Calculated properties

crystal & symmetry & case & method & remark & maximum zone-center phonon frequency (no LO-TO splitting) [cm^-1] \\
\hline
orthorhombic Ca3GeO & #74 & +1.5% biaxial strain in the (001) plane & DFT (PBEsol) & without LO-TO splitting & 373 \\
InAlPSb & P2221 & - & HSE06 hybrid DFT & without LO-TO splitting & 373 \\